At the r2SCAN+rVV10 level, As₂O₂Cl₆ (#14) shows an average Bader volume per As atom of 9.3 Å^3, an average Bader volume per O atom of 14.9 Å^3 and an average Bader volume per Cl atom of 30.2 Å^3.

At the r2SCAN+rVV10 level, C₁₁H₁₇N₃O₄S (#2) shows an average Bader volume per C atom of 9.0 Å^3, an average Bader volume per H atom of 5.2 Å^3, an average Bader volume per O atom of 15.0 Å^3, an average Bader volume per N atom of 14.5 Å^3 and an average Bader volume per S atom of 31.1 Å^3.

At the r2SCAN+rVV10 level, C₁₈H₁₃Cl₂N₃OS (#2) shows an average Bader volume per C atom of 9.6 Å^3, an average Bader volume per H atom of 6.4 Å^3, an average Bader volume per O atom of 13.0 Å^3, an average Bader volume per N atom of 14.0 Å^3, an average Bader volume per S atom of 24.6 Å^3 and an average Bader volume per Cl atom of 30.5 Å^3.

At the DFT (r2SCAN) level, LaCu₂Al₉ (#141) shows an average Bader volume per La atom of 22.9 Å^3, an average Bader volume per Cu atom of 20.4 Å^3 and an average Bader volume per Al atom of 15.3 Å^3.

At the r2SCAN+rVV10 level, KPdPS₄ (#136) shows an average Bader volume per K atom of 22.1 Å^3, an average Bader volume per Pd atom of 22.6 Å^3, an average Bader volume per P atom of 10.5 Å^3 and an average Bader volume per S atom of 32.0 Å^3.

At the DFT (r2SCAN) level, LaMg₅Ir₂ (#71) shows an average Bader volume per La atom of 24.3 Å^3, an average Bader volume per Mg atom of 9.1 Å^3 and an average Bader volume per Ir atom of 50.1 Å^3.

According to DFT (r2SCAN), Sc₂MgCSb (#123) has an average Bader volume per Sc atom of 11.5 Å^3, an average Bader volume per Mg atom of 6.0 Å^3, an average Bader volume per C atom of 20.2 Å^3 and an average Bader volume per Sb atom of 41.0 Å^3.

According to r2SCAN+rVV10, La3CAs (Cmcm) has an average Bader volume per La atom of 25.0 Å^3, an average Bader volume per C atom of 19.4 Å^3 and an average Bader volume per As atom of 32.5 Å^3.

According to r2SCAN+U, Fe₃V₅O₁₆ (#3) has an average Bader volume per Fe atom of 7.6 Å^3, an average Bader volume per V atom of 6.5 Å^3 and an average Bader volume per O atom of 11.4 Å^3.

At the r2SCAN+rVV10 level, C₉H₈Br₂O (#14) shows an average Bader volume per C atom of 9.6 Å^3, an average Bader volume per H atom of 5.7 Å^3, an average Bader volume per O atom of 15.4 Å^3 and an average Bader volume per Br atom of 36.2 Å^3.

According to r2SCAN+rVV10, In₃SbSe₆ (#11) has an average Bader volume per In atom of 17.8 Å^3, an average Bader volume per Sb atom of 22.7 Å^3 and an average Bader volume per Se atom of 30.3 Å^3.

According to DFT (r2SCAN), Pr₂Rh₃Si (#166) has an average Bader volume per Pr atom of 18.5 Å^3, an average Bader volume per Rh atom of 19.3 Å^3 and an average Bader volume per Si atom of 15.3 Å^3.

At the DFT (r2SCAN) level, La₃PtGe₂ (#62) shows an average Bader volume per La atom of 25.4 Å^3, an average Bader volume per Pt atom of 26.6 Å^3 and an average Bader volume per Ge atom of 31.1 Å^3.

According to DFT (r2SCAN), half-Heusler MnCoSb has an average Bader volume per Mn atom of 12.6 Å^3, an average Bader volume per Co atom of 14.2 Å^3 and an average Bader volume per Sb atom of 23.2 Å^3.

According to DFT (r2SCAN), CaTa2Ir2 (I4/mmm) has an average Bader volume per Ca atom of 13.7 Å^3, an average Bader volume per Ta atom of 16.1 Å^3 and an average Bader volume per Ir atom of 28.5 Å^3.

At the r2SCAN+rVV10 level, RbIn₂UBr₈ (#10) shows an average Bader volume per Rb atom of 28.3 Å^3, an average Bader volume per In atom of 26.1 Å^3, an average Bader volume per U atom of 20.5 Å^3 and an average Bader volume per Br atom of 41.1 Å^3.

According to DFT (r2SCAN), ZrAu₃Zn (#12) has an average Bader volume per Zr atom of 13.1 Å^3, an average Bader volume per Au atom of 20.9 Å^3 and an average Bader volume per Zn atom of 12.7 Å^3.

According to r2SCAN+U+rVV10, WSF₄ (#29) has an average Bader volume per W atom of 10.1 Å^3, an average Bader volume per S atom of 31.9 Å^3 and an average Bader volume per F atom of 15.0 Å^3.

According to DFT (r2SCAN), InBS₂ (#166) has an average Bader volume per In atom of 29.1 Å^3, an average Bader volume per B atom of 3.7 Å^3 and an average Bader volume per S atom of 25.4 Å^3.

At the DFT (r2SCAN) level, LaFeNi₃Cu (#187) shows an average Bader volume per La atom of 20.0 Å^3, an average Bader volume per Fe atom of 12.6 Å^3, an average Bader volume per Ni atom of 14.2 Å^3 and an average Bader volume per Cu atom of 12.8 Å^3.

According to DFT (r2SCAN), Y2Ir2Si2C (C2/m) has an average Bader volume per Y atom of 14.7 Å^3, an average Bader volume per Ir atom of 21.9 Å^3, an average Bader volume per Si atom of 16.0 Å^3 and an average Bader volume per C atom of 11.7 Å^3.

According to DFT (r2SCAN), W₃TeO₁₂ (#1) has an average Bader volume per W atom of 8.7 Å^3, an average Bader volume per Te atom of 8.2 Å^3 and an average Bader volume per O atom of 14.0 Å^3.

At the r2SCAN+rVV10 level, Th₃Bi₄ (#220) shows an average Bader volume per Th atom of 25.5 Å^3 and an average Bader volume per Bi atom of 36.5 Å^3.

According to DFT (r2SCAN), Sr₂PdSn₈ (#123) has an average Bader volume per Sr atom of 18.7 Å^3, an average Bader volume per Pd atom of 21.0 Å^3 and an average Bader volume per Sn atom of 29.7 Å^3.